First-principles data

According to r2SCAN+rVV10, Ge3Se2TeY6 [C2/m, #12] (remark: metallic, and in good metals electrons carry most of the heat) has a K/G of 1.52, a speed of sound (longitudinal) of 4.85 km/s, a S-wave velocity VS of 2.87 km/s, a mean acoustic wave velocity of 3.18 km/s, a Debye temperature of 321 K and a lower limit of lattice thermal conductivity of 0.68 W/(m K).